Calculated properties

| formula | case | theory | remark | desorption energy of the etch product [eV] |
|---|---|---|---|---|
| HfF4 surface with (100) orientation | reaction Hf(NMe2)4* → Hf vacancy + Hf(NMe2)4(g) at a top Hf atom (originally bonded to 6 F), 1.52 nm² supercell | r2SCAN+rVV10 | not checked against measurements | 3.73 |